Calculations on TaAsO4 [Pnna] with r2SCAN shifted to the HSE06 gap yield a long-wavelength refractive index of 2.15, an ion-clamped dielectric constant of 4.62, a real refractive index (589 nm) of 2.21, a Δn (long-wavelength limit) of 0.175, a birefringence at a wavelength of 589 nm of 0.192 and an Abbe number (ν_d) of 25.